Calculated properties

Li2InYSe4 (space group P2/m, monoclinic) / DFT (PBEsol) / enthalpy of formation -1.25 eV atom⁻¹
aluminium niobate (space group F-43m, cubic) / DFT (r2SCAN) / enthalpy of formation -2.98 eV atom⁻¹
RuIr (space group P4/mmm, tetragonal) / DFT-LDA / enthalpy of formation -0.03 eV atom⁻¹
Ca3STe2 (space group I4/mmm, tetragonal) / DFT (r2SCAN) / enthalpy of formation -2.03 eV atom⁻¹
Cd2Sn2AsP3 (space group C2) / PET-MAD-S 1.6 (machine-learned potential) / enthalpy of formation -0.19 eV atom⁻¹
Ti2MoNbRu4 (space group P4/mmm, tetragonal) / rev-vdW-DF2 / enthalpy of formation -0.32 eV atom⁻¹
Li2GaAlSe4 (space group I-42m, tetragonal) / rMS-RPBEl / enthalpy of formation -0.97 eV atom⁻¹
Sc4La3BiO12 (space group P1, triclinic) / MACE-MPA-0 (machine-learned potential) / enthalpy of formation -3.38 eV atom⁻¹
MgZrNi2 (space group P4/mmm, tetragonal) / TPSS / enthalpy of formation -0.26 eV atom⁻¹
ZrSnPtSe6 (space group Cm, monoclinic) / rVV10 / enthalpy of formation -0.63 eV atom⁻¹
Cs2Rb3AgO2Te (space group Pmm2) / GAM / enthalpy of formation -0.81 eV atom⁻¹
CaPtSi (space group P4/nmm, tetragonal) / MACE-MPA-0 (machine-learned potential) / enthalpy of formation -0.81 eV atom⁻¹